When an I atom (bonded to H, and to Ni of the surface) of intact adsorbed HI on bare NiSi(010), in the setting Pnma, whose b is the shortest axis (coverage 0.89 per nm²) is calculated with r²SCAN on r²SCAN+rVV10 geometries (remark: the thin slab distorts; the surface is metastable, as it has a lower form; at best metastable, as a reacted form is lower), the Bader charge on I in the ground state is 0.11 e, the I Bader charge (core-hole state, incl. hole charge) is 0.34 e and the adsorbate Bader electron gain in the core-hole state (overstates charge transfer) is 0.74. When an I atom (bonded to 3 Cu of the surface; one of 3 alike) of reacted SbI3 (split into Sb (on Cu) and 3 × I (on Cu)) on bare Cu(111) (coverage 1.14 per nm²) is calculated with r²SCAN on r²SCAN+rVV10 geometries (remark: other products may be lower), the Bader charge on I in the ground state is -0.30 e, the I Bader charge (core-hole state, incl. hole charge) is 0.06 e and the adsorbate Bader electron gain in the core-hole state (overstates charge transfer) is 0.76. We ran r2SCAN on interstitial I in TaC (Fm-3m) (most stable site, I takes a site of C and pushes that atom out, I next to 6 Ta and 12 C, host C displaced off the lattice sites) and found that its I Bader charge is -0.56 e and its V_Bader(I) is 19.8 Å3. We ran r²SCAN on r²SCAN+rVV10 geometries on an I atom (bonded to Hf) of intact adsorbed HfI4 on surface-hydroxylated anatase TiO2(001) (4.7 OH_t/nm²) (surface concentration Γ = 0.78 nm⁻²) (remark: the real surface's full reconstruction is left out) and found that its Bader charge on I in the ground state is -0.55 e, its I Bader charge (core-hole state, incl. hole charge) is 0.12 e and its adsorbate Bader electron gain in the core-hole state (overstates charge transfer) is 0.25. We ran r2SCAN on I bound to the N vacancy in tantalum(III) nitride (P-62m) (I coordinated by 5 Ta and 6 N) and found that its I Bader charge is -0.66 e and its V_Bader(I) is 19.8 Å3.